Crystal; Symmetry; Theory; Result; experimental value
CsTlSiSe3; C2/m; r2SCAN+rVV10; "theoretical density 5.12 g/cc; decomposition energy (negative if stable) -7 meV per atom; cohesive energy per atom 3.55 eV/atom"; -
LiBS3; Pnma; r2SCAN+rVV10; "theoretical density 2.40 g/cc; decomposition energy (negative if stable) 30 meV per atom; cohesive energy per atom 4.16 eV/atom"; -
ScNb2C3; P-3m1, trigonal; r²SCAN; "theoretical density 6.37 g/cc; decomposition energy (negative if stable) 7 meV per atom; cohesive energy per atom 7.35 eV/atom; density of states at the Fermi level 0.28 per eV per atom"; -
HfVBr6; R3, rhombohedral; r2SCAN+U; "theoretical density 4.74 g/cc; decomposition energy (negative if stable) -13 meV per atom"; -
Ba2Zn; I4/mmm; vdW-DF3-opt2; "theoretical density 4.59 g/cc; decomposition energy (negative if stable) -11 meV per atom; density of states at the Fermi level 1.16 per eV per atom"; -
Y2MnS4; Cmc2_1, orthorhombic; r²SCAN; "theoretical density 3.97 g/cc; decomposition energy (negative if stable) 37 meV per atom; cohesive energy per atom 5.33 eV/atom"; density = 3.94 g/cm³ (MnY2S4 type)
Sc2Cu5Ga3; Cmc2_1, orthorhombic; r²SCAN; "theoretical density 7.03 g/cc; decomposition energy (negative if stable) 46 meV per atom; cohesive energy per atom 3.94 eV/atom; density of states at the Fermi level 0.26 per eV per atom"; -
Sr2CuIn3; Cm, monoclinic; r²SCAN; "theoretical density 5.89 g/cc; decomposition energy (negative if stable) 50 meV per atom; cohesive energy per atom 2.90 eV/atom; density of states at the Fermi level 0.60 per eV per atom"; -
ZnAl2GeN4; I-42m, tetragonal; r2SCAN+D4; "theoretical density 4.78 g/cc; decomposition energy (negative if stable) 9 meV per atom"; -
CoTe6O13; R-3; r2SCAN+U; "theoretical density 5.96 g/cc; decomposition energy (negative if stable) 6 meV per atom"; -
Fe4Ir; I4/m, tetragonal; r²SCAN; "theoretical density 11.09 g/cc; decomposition energy (negative if stable) 5 meV per atom; cohesive energy per atom 5.29 eV/atom; density of states at the Fermi level 0.43 per eV per atom"; -
Pd2AuTe6; C2/m, monoclinic; rev-vdW-DF2; "theoretical density 8.61 g/cc; decomposition energy (negative if stable) 7 meV per atom; density of states at the Fermi level 0.60 per eV per atom"; -
ε-Ti2N; P42/mnm; r²SCAN; "theoretical density 4.92 g/cc; decomposition energy (negative if stable) -53 meV per atom; density of states at the Fermi level 0.46 per eV per atom"; density = 4.913 g/cm³ (X-ray density)
Ca2Pd6P3; P-62m, hexagonal; r²SCAN; "theoretical density 7.12 g/cc; decomposition energy (negative if stable) 14 meV per atom; cohesive energy per atom 4.40 eV/atom; density of states at the Fermi level 0.24 per eV per atom"; -
Sb4O5I2; P2_1/c, monoclinic; r2SCAN+rVV10; "theoretical density 5.52 g/cc; decomposition energy (negative if stable) 6 meV per atom; cohesive energy per atom 3.77 eV/atom"; -
Cs2Ag2ZrSe4; C222; r2SCAN+rVV10; "theoretical density 5.24 g/cc; decomposition energy (negative if stable) -10 meV per atom; cohesive energy per atom 3.90 eV/atom"; -
MnFe7; Pmmm; r²SCAN; "theoretical density 7.63 g/cc; decomposition energy (negative if stable) 66 meV per atom; cohesive energy per atom 4.42 eV/atom; density of states at the Fermi level 0.75 per eV per atom"; -
Ba3Ge2P4; P2_1/c, monoclinic; r2SCAN+rVV10; "theoretical density 4.44 g/cc; decomposition energy (negative if stable) 8 meV per atom; cohesive energy per atom 4.15 eV/atom"; -
CCl2F2; Fdd2; r2SCAN+D4; "theoretical density 2.05 g/cc; decomposition energy (negative if stable) 27 meV per atom"; -
In2V2O7; C2/m, monoclinic; r²SCAN; "theoretical density 5.03 g/cc; decomposition energy (negative if stable) 17 meV per atom; cohesive energy per atom 5.34 eV/atom"; -
ordered CdTe0.75S0.25; R3m, rhombohedral; r²SCAN; "theoretical density 5.50 g/cc; decomposition energy (negative if stable) 38 meV per atom; cohesive energy per atom 2.35 eV/atom"; -
MgSn2Sb2; Cmc21; r2SCAN+rVV10; "theoretical density 5.89 g/cc; decomposition energy (negative if stable) 140 meV per atom; cohesive energy per atom 2.90 eV/atom; density of states at the Fermi level 0.21 per eV per atom"; -
Sc2OsPb; P4/mmm, tetragonal; r2SCAN+rVV10; "theoretical density 9.90 g/cc; cohesive energy per atom 5.55 eV/atom; density of states at the Fermi level 0.24 per eV per atom"; -
WC-type hafnium monosulfide; -; r²SCAN; "theoretical density 10.21 g/cc; decomposition energy (negative if stable) -149 meV per atom; cohesive energy per atom 6.35 eV/atom; density of states at the Fermi level 0.06 per eV per atom"; -
CaB2C6; P6/mmm, hexagonal; rev-vdW-DF2; "theoretical density 2.16 g/cc; decomposition energy (negative if stable) 37 meV per atom; density of states at the Fermi level 0.06 per eV per atom"; -
LiHg3; P6_3/mmc, hexagonal; r²SCAN; "theoretical density 11.77 g/cc; cohesive energy per atom 0.94 eV/atom; density of states at the Fermi level 0.27 per eV per atom"; -
Pr3Ni4Ge4; Immm, orthorhombic; r²SCAN; "theoretical density 7.61 g/cc; decomposition energy (negative if stable) -2 meV per atom; density of states at the Fermi level 0.71 per eV per atom"; -
RuAsTe; P2_1/c, monoclinic; r²SCAN; "theoretical density 8.43 g/cc; decomposition energy (negative if stable) -50 meV per atom; cohesive energy per atom 4.29 eV/atom"; density = 8.58 g/cm³ (arsenopyrite type, 298 K, X-ray density)
ScBr; R-3m; r2SCAN+D4; "theoretical density 3.98 g/cc; decomposition energy (negative if stable) 30 meV per atom; density of states at the Fermi level 0.56 per eV per atom"; -
La3CuN3; P4/mmm; r2SCAN+rVV10; "theoretical density 7.06 g/cc; decomposition energy (negative if stable) 27 meV per atom; cohesive energy per atom 5.80 eV/atom; density of states at the Fermi level 0.19 per eV per atom"; -
Sc2UO6; P4_2/mnm, tetragonal; r²SCAN; "theoretical density 6.08 g/cc; decomposition energy (negative if stable) -29 meV per atom; cohesive energy per atom 7.02 eV/atom"; -
carbon; Immm, orthorhombic; r2SCAN+rVV10; "theoretical density 1.95 g/cc; decomposition energy (negative if stable) 426 meV per atom; cohesive energy per atom 7.28 eV/atom"; "density = 2.25 g/cm³ (3D-polymerized body-centred orthorhombic, phase C, polycrystal, quenched from 13 GPa, 670 K, direct density measurement); C (diamond, Fd-3m): cohesive energy = 712.3 kJ/mol, or 7.382 eV per atom"